Compound; Space group; Theory; Result
monoclinic CsKAg₂ZrS₄; P2; DFT-HSE06; calculated band gap E_g 2.88 eV
orthorhombic AuC₄N₃; Ima2; PET-OMat-S+D3(BJ) (machine-learned potential); atomic volume 15.5 A^3/atom
tetragonal CuInSiSe₄; I4̄; DFT-HSE06; calculated E_g (direct) 2.149 eV
orthorhombic Hf₃TiCN₃; Immm; DFT-PBEsol; formation energy per atom -1.68 eV per atom